DFT results

| crystal | system | functional | remark | result |
|---|---|---|---|---|
| adsorbate-free Pd(111) | O atom (in C5O5W; bonded to C; O-C 1.14 Å) of reacted W(CO)6 (split into C5O5W (on Pd) and CO (on Pd)), areal coverage of 0.95 per square nanometer | RPBE ΔSCF on r2SCAN+rVV10 geometries | its lab check passed, but had no case like this; other products may be lower; a charge-transfer final state, so the main line may lie higher | O 1s core-level binding energy relative to E_F (calibrated against one experimental peak) 532.37 eV |
| hydroxyl-covered monoclinic ZrO2(-111) with a bridging OH density of 4.5 × 10¹⁴ cm⁻² | O atom (bonded to C; accepting an H bond from O) of intact adsorbed RuCpEt(CO)2, areal coverage of 0.75 per square nanometer | r2SCAN ΔSCF on r2SCAN+rVV10 geometries | its lab check passed, but had no case like this | O 1s core-level binding energy (CLBE, from the surface's pre-adsorption vacuum level, aligned to one measured peak) 538.51 eV; O 1s chemical shift referenced to the substrate's own O 1s line 3.85 eV; O 1s BE shift from the substrate line (initial-state part only) 3.06 eV; O 1s core-level shift from the substrate line (final-state part only) 0.79 eV |
| OH-terminated α-quartz SiO2(0001) with 9.7 OH nm⁻² as geminal silanols | O atom (in a molecule with no bond to the surface; bonded to H and C; donating an H bond to O) of intact adsorbed acetic acid, areal coverage of 0.70 per square nanometer | r2SCAN ΔSCF on r2SCAN+rVV10 geometries | its lab check passed, but had no case like this | O 1s core-level binding energy (CLBE, from the surface's pre-adsorption vacuum level, aligned to one measured peak) 539.86 eV; O 1s chemical shift referenced to the substrate's own O 1s line 1.86 eV; O 1s BE shift from the substrate line (initial-state part only) 1.35 eV; O 1s core-level shift from the substrate line (final-state part only) 0.51 eV |
| Ru(0001) surface with a monolayer of hydrogen adsorbed at fcc hollow sites | O atom (bonded to C and Si; one of 3 alike) of intact adsorbed (3-aminopropyl)triethoxysilane, areal coverage of 0.63 per square nanometer | RPBE ΔSCF on r2SCAN+rVV10 geometries | its lab check passed, but had no case like this; at best metastable, as a reacted form is lower; the hole is probably overscreened in this small cell | O 1s core-level binding energy relative to E_F (calibrated against one experimental peak) 532.74 eV |
| clean anatase TiO2(101) surface | O atom (bonded to H and C, and to Ti of the surface; donating an H bond to O) of intact adsorbed iPrOH, areal coverage of 0.86 per square nanometer | r2SCAN ΔSCF on r2SCAN+rVV10 geometries | - | O 1s core-level binding energy (CLBE, from the surface's pre-adsorption vacuum level, aligned to one measured peak) 538.65 eV; O 1s chemical shift referenced to the substrate's own O 1s line 3.07 eV; O 1s BE shift from the substrate line (initial-state part only) 1.16 eV; O 1s core-level shift from the substrate line (final-state part only) 1.91 eV |
| amorphous InGaZnO4 with 6.9 OH per nm² | surface O atom (bonded to Zn and Ga, and to Hf of the adsorbate; 0.5 Å below the adsorbate-free surface's top heavy atom) beside reacted Hf(NEtMe)4 (turned into C12H33HfN4 (with H from the slab, on Ga and O)), coverage 0.43 per nm² | r2SCAN ΔSCF on r2SCAN+rVV10 geometries | its lab check passed, but had no case like this; one small patch, and a learned potential made the glass; the surface is metastable, as it has a lower form; other products may be lower | O 1s core-level binding energy (CLBE, from the surface's pre-adsorption vacuum level, aligned to one measured peak) 534.40 eV; O 1s chemical shift referenced to the substrate's own O 1s line -0.15 eV; O 1s BE shift from the substrate line (initial-state part only) -0.44 eV; O 1s core-level shift from the substrate line (final-state part only) 0.29 eV |
| amorphous Ta2O5 with 4.7 OH per nm² | surface O atom (bonded to 2 Ta, and to Ti of the adsorbate; 2.6 Å below the adsorbate-free surface's top heavy atom) beside the adsorbed product of the step O-H* + Ti(OiPr)4 → O-Ti(OiPr)3* + iPrOH, coverage 0.79 per nm² | HSE06 ΔSCF on r2SCAN+rVV10 geometries | its lab check passed, but had no case like this; one small patch, and a learned potential made the glass; the surface is metastable, as it has a lower form; the product may have lower forms | O 1s core-level binding energy (CLBE, from the surface's pre-adsorption vacuum level, aligned to one measured peak) 535.62 eV; O 1s chemical shift referenced to the substrate's own O 1s line 0.30 eV |
| hydroxylated alpha-phase Al2O3 (0001) with 15.3 × 10¹⁴ bridging OH groups per cm² | surface O atom (bonded to H and 2 Al, and to Mg of the adsorbate; 0.1 Å above the adsorbate-free surface's top heavy atom) beside the adsorbed product of the step O-H* + O-Mg(C5H5)* → (O)2Mg* + CpH (earlier: MgCp2 binds at O-H and loses Cp as CpH), areal coverage of 0.73 per square nanometer | PBEsol ΔSCF on r2SCAN+rVV10 geometries | its lab check passed, but had no case like this; the product may have lower forms | O 1s core-level binding energy (CLBE, from the surface's pre-adsorption vacuum level, aligned to one measured peak) 536.65 eV; O 1s chemical shift referenced to the substrate's own O 1s line 2.31 eV |
| adsorbate-free Ta(110) | O atom (in C3H7O; bonded to C, and to 3 Ta of the surface) of reacted iPrOH (split into C3H7O (on Ta) and H (on Ta)), areal coverage of 0.81 per square nanometer | r2SCAN ΔSCF on r2SCAN+rVV10 geometries | other products may be lower | O 1s core-level binding energy relative to E_F (calibrated against one experimental peak) 532.16 eV |
| bare non-crystalline HfO2 | surface O atom (bonded to H and 2 Hf; 0.5 Å below the adsorbate-free surface's top heavy atom) beside reacted EtSH (split into C2H5S (on Hf) and H (on O)), areal coverage of 0.84 per square nanometer | r2SCAN ΔSCF on r2SCAN+rVV10 geometries | its lab check passed, but had no case like this; one small patch, and a learned potential made the glass; other products may be lower | O 1s core-level binding energy (CLBE, from the surface's pre-adsorption vacuum level, aligned to one measured peak) 536.97 eV; O 1s chemical shift referenced to the substrate's own O 1s line 1.37 eV; O 1s BE shift from the substrate line (initial-state part only) 0.40 eV; O 1s core-level shift from the substrate line (final-state part only) 0.97 eV |
| Si0.5Ge0.5(100) with OH and H coadsorbed at the Si and Ge sites, respectively, of every dimer, on alternate sides of the row | surface O atom (bonded to Si, and to Ti of the adsorbate; level with the adsorbate-free surface's top heavy atom) beside the adsorbed product of the step O-H* + Ti(NMe2)4 → O-Ti(NMe2)3* + HNMe2, areal coverage of 0.82 per square nanometer | r2SCAN ΔSCF on r2SCAN+rVV10 geometries | its lab check passed, but had no case like this; one random arrangement of the alloy; the product may have lower forms | O 1s core-level binding energy (CLBE, from the surface's pre-adsorption vacuum level, aligned to one measured peak) 534.74 eV |
| hydroxylated wurtzite ZnO(0001) surface with 5.6 OH per nm² in bridge sites | surface O atom (bonded to H and Zn, and to Si of the adsorbate; donating an H bond to O; 0.6 Å above the adsorbate-free surface's top heavy atom) beside intact adsorbed trisilylamine, areal coverage of 0.92 per square nanometer | PBEsol ΔSCF on r2SCAN+rVV10 geometries | its lab check passed, but had no case like this; the slab has an unscreened polarization field; the slab's own field lowers the top's lines by roughly 0.2 eV against the substrate's; at best metastable, as a reacted form is lower; a bond of the surface opens | O 1s core-level binding energy (CLBE, from the surface's pre-adsorption vacuum level, aligned to one measured peak) 534.64 eV; O 1s chemical shift referenced to the substrate's own O 1s line 1.12 eV |
| pristine (010) facet of Pnma NiSi (smallest lattice constant b) | O atom (bonded to H and C, and to Si of the surface) of intact adsorbed tBuOH, areal coverage of 0.89 per square nanometer | PBEsol ΔSCF on r2SCAN+rVV10 geometries | its lab check passed, but had no case like this; the thin slab distorts; the surface is metastable, as it has a lower form | O 1s core-level binding energy relative to E_F (calibrated against one experimental peak) 533.68 eV |
| hydroxylated bixbyite Y2O3(111), with 3.1 bridging OH per nm² | surface O atom (bonded to 3 Y, and to Zn of the adsorbate; 0.2 Å below the adsorbate-free surface's top heavy atom) beside the adsorbed product of the step O-H* + ZnEt2 → O-ZnEt* + C2H6, coverage 0.52 per nm² | PBEsol ΔSCF on r2SCAN+rVV10 geometries | its lab check passed, but had no case like this; the product may have lower forms | O 1s core-level binding energy (CLBE, from the surface's pre-adsorption vacuum level, aligned to one measured peak) 533.70 eV; O 1s chemical shift referenced to the substrate's own O 1s line 0.56 eV |
| hydroxylated rutile SnO2(110) with 4.7 terminal and 4.7 bridging OH per nm² | surface O atom (bonded to 2 Sn, and to Ga of the adsorbate; 0.7 Å below the adsorbate-free surface's top heavy atom; one of 2 alike) beside the adsorbed product of the step O-H* + O-GaEt2* → (O)2GaEt* + C2H6 (earlier: GaEt3 binds at O-H and loses Et as C2H6), areal coverage of 0.78 per square nanometer | HSE06 ΔSCF on r2SCAN+rVV10 geometries | its lab check passed, but had no case like this; the product may have lower forms | O 1s core-level binding energy (CLBE, from the surface's pre-adsorption vacuum level, aligned to one measured peak) 535.35 eV; O 1s chemical shift referenced to the substrate's own O 1s line -0.68 eV |
| O(2×1)/Mo(110) with threefold-hollow adsorption at θ_O = 0.5 | surface O atom (bonded to 3 Mo, and to Hf of the adsorbate; 0.2 Å above the adsorbate-free surface's top heavy atom; one of 2 alike) beside reacted Hf(OtBu)4 (split into C12H27HfO3 (on O) and C4H9O (on Mo)), areal coverage of 0.55 per square nanometer | PBEsol ΔSCF on r2SCAN+rVV10 geometries | its lab check passed, but had no case like this; other products may be lower | O 1s core-level binding energy relative to E_F (calibrated against one experimental peak) 530.69 eV |